DFT results

1. monoclinic ZrTiO4 (zirconium titanate) (P2_1/m): PBE hole mass (harmonic mean over directions) 2.034 m_e
2. CdI2-type nickel dioxide, (0001) plane strained biaxially by -1%: PBE+D3(BJ) (remark: without LO-TO splitting) top optical phonon 641 cm⁻¹